Simulation summary

NiAl [Pm-3m], (4 3 -1) surface, unreconstructed, vicinal to (110) | r2SCAN+rVV10 on rescaled PBEsol geometries (remark: not checked against measurements) | work function φ 4.7 eV
elemental tantalum [Im-3m, #229], (5 4 -1) facet, stepped surface with (110) terraces, unreconstructed | LDA on rescaled PBEsol geometries (remark: not checked against measurements) | work function φ 4.6 eV
(213) diplatinum silicide surface [I4/mmm, #139], outer planes as cut: Pt/Pt/Si/Pt at depths of 0.0/0.7/1.0/1.3 Å, axes: 4.0 × 4.0 × 6.0 Å | RPBE//rev-vdW-DF2 (remark: not checked against measurements) | work function φ 4.7 eV; vs experiment: Pt2Si (I4/mmm): work function = 5.6 eV
(201) cobalt monosilicide surface [P213, #198], outer planes as cut: Co/Co/Si/Si at depths of 0.0/0.2/0.3/0.6 Å | optB88-vdW//rev-vdW-DF2 (remark: not checked against measurements) | work function φ 4.6 eV; vs experiment: CoSi (P213): work function = 4.87 eV (polycrystal)
(553) nickel disilicide surface, fluorite structure, unreconstructed, terrace ending in a whole Si-Ni-Si layer, vicinal to (111), second lowest-energy edge termination in PBEsol at midway chemical potentials, whose least coordinated atom is Ni with 4 neighbours, with 1 fewer Si atom per period than the crystal and its terraces would have | RPBE on rescaled PBEsol geometries (remark: not checked against measurements) | work function φ 4.5 eV
pseudomorphic Ta monolayer on Mo(110) | RPBE (remark: the added element's arrangement is assumed) | work function φ 4.6 eV
one layer of pseudomorphic Pt on Ir(111) | DFT (PBEsol) (remark: the added element's arrangement is assumed) | work function φ 5.6 eV
(354) aluminium surface [Fm-3m, #225], stepped surface with (111) terraces, unreconstructed | DFT (PBEsol) (remark: not checked against measurements) | work function φ 4.2 eV; vs experiment: Al (α-Al, fcc, Fm-3m): work function = 4.28 eV
(701) metallic rhodium surface [Fm-3m, #225], stepped surface with (100) terraces, unreconstructed | DFT (PBEsol) (remark: not checked against measurements) | work function φ 5.0 eV; vs experiment: Rh (Fm-3m): work function = 4.65 eV (mean of literature values, surface cleanliness less certain)
Al3Ti [I4/mmm], (100) surface, axes: 3.8 × 3.8 × 8.6 Å | RPBE//rev-vdW-DF2 (remark: not checked against measurements) | work function φ 4.3 eV
(10-11) niobium disilicide surface [P6422, #181], outer planes as cut: NbSi/Si/Si2/Si at depths of 0.0/0.5/1.2/1.8 Å | RPBE//rev-vdW-DF2 (remark: not checked against measurements) | work function φ 3.9 eV; vs experiment: NbSi2 (P6222): work function = 4.18 eV (298 K)
(100) dinickel silicide surface [Pnma, #62], outer planes as cut: Ni/Ni/Ni/Si at depths of 0.0/0.4/1.1/1.3 Å, axes: 5.0 × 3.7 × 7.0 Å | optB88-vdW//rev-vdW-DF2 (remark: not checked against measurements) | work function φ 4.9 eV; vs experiment: Ni2Si (Pnma): work function = 4.9 eV
(111) platinum monosilicide surface [Pnma, #62], outer planes as cut: Pt/Pt/Si/Pt at depths of 0.0/0.3/1.1/1.4 Å, axes: 5.7 × 3.6 × 6.0 Å | optB88-vdW//rev-vdW-DF2 (remark: not checked against measurements) | work function φ 5.1 eV; vs experiment: PtSi (Pnma): work function = 5.4 eV (approximate mid-value of reported values)
bare θ-TaN(0001), ending in Ta | r2SCAN on r2SCAN+rVV10 geometries | work function φ 5.1 eV
CuAl [C2/m], (100) surface, outer planes as cut: Al/Al/Cu/Cu at depths of 0.0/0.3/1.2/1.3 Å, axes: 12.1 × 4.1 × 6.9 Å | r2SCAN+rVV10//rev-vdW-DF2 (remark: not checked against measurements) | work function φ 4.1 eV
CuAl2 [I4/mcm], (101) surface, outer planes as cut: Al/Cu/Al/Al at depths of 0.0/0.3/0.7/1.9 Å, axes: 6.0 × 6.0 × 4.9 Å | RPBE//rev-vdW-DF2 (remark: not checked against measurements) | work function φ 4.4 eV